Calculated properties

Task: estimate the PET-OMat-S (machine-learned potential) result for In4AlAs5 in Cm.
Answer: min. optical phonon freq. at Γ (imag. as negative) 49.51 cm⁻¹

Q: What does PET-OMat-S (machine-learned potential) give for Ti4CrC2N3 in R3m?
A: The min. optical phonon freq. at Γ (imag. as negative) is 119.6 cm⁻¹.

Task: estimate the SevenNet-l3i5 (machine-learned potential) result for Cd2In3MnS8 in R-3m.
Answer: min. optical phonon freq. at Γ (imag. as negative) 42.88 cm⁻¹

Q: What does PET-OMAD-S (machine-learned potential) give for SnSi$_{5}$CGe$_{5}$ in P3m1?
A: The min. optical phonon freq. at Γ (imag. as negative) is 39.79 cm⁻¹.

Q: What does GAM give for Hg$_{4}$STe$_{3}$ in P3m1?
A: The min. optical phonon freq. at Γ (imag. as negative) is 14.56 cm⁻¹.

Q: What does PET-OMAD-S+D3(BJ) (machine-learned potential) give for AlGa$_{3}$S$_{4}$Cl$_{4}$ in Cm?
A: The min. optical phonon freq. at Γ (imag. as negative) is 59.21 cm⁻¹.

Task: estimate the SevenNet-0 (machine-learned potential) result for Lu$_{3}$ZnN in P4/mmm.
Answer: min. optical phonon freq. at Γ (imag. as negative) 51.84 cm⁻¹

Q: What does GGA-PBEsol give for Y$_{2}$ScAlN$_{4}$ in Cmmm?
A: The min. optical phonon freq. at Γ (imag. as negative) is -214.3 cm⁻¹.

Task: estimate the PET-OMat-S (machine-learned potential) result for Au$_{2}$Bi$_{3}$ in P6$_{3}$/mmc.
Answer: min. optical phonon freq. at Γ (imag. as negative) 24.05 cm⁻¹

Q: What does PET-OMat-S (machine-learned potential) give for Al6In2N in Fm-3m?
A: The min. optical phonon freq. at Γ (imag. as negative) is -111.0 cm⁻¹.

Q: What does SevenNet-0 (machine-learned potential) give for Zn2GeTiP4 in I-4?
A: The min. optical phonon freq. at Γ (imag. as negative) is 65.49 cm⁻¹.

Task: estimate the PET-OMat-S (machine-learned potential) result for PdAgZnCd in F$\bar{4}$3m.
Answer: min. optical phonon freq. at Γ (imag. as negative) 94.04 cm⁻¹

Q: What does GGA-PBEsol give for La$_{6}$InSe$_{8}$ in Fm$\bar{3}$m?
A: The min. optical phonon freq. at Γ (imag. as negative) is 48.98 cm⁻¹.

Q: What does GGA-PBEsol give for ScWO4 in Cmmm?
A: The min. optical phonon freq. at Γ (imag. as negative) is 115.0 cm⁻¹.

Task: estimate the rVV10 result for Sc$_{2}$Se$_{2}$Te in R3m.
Answer: min. optical phonon freq. at Γ (imag. as negative) 55.94 cm⁻¹

Q: What does SevenNet-l3i5 (machine-learned potential) give for Rb$_{2}$CaCl$_{2}$Br$_{2}$ in I4/mmm?
A: The min. optical phonon freq. at Γ (imag. as negative) is 31.42 cm⁻¹.